Simulation summary

DFT (PBEsol) run on CoOs3Sc2 (space group R-3m) finished: density of states N(E) averaged over approximately E_F ± 0.4 eV = 0.926 states/eV per atom, spin polarisation near the Fermi level = -13.46 %, highest zone-center phonon frequency of the computed cell = 277.3 1/cm, largest local magnetic moment (spin contribution) = 0.425 Bohr magnetons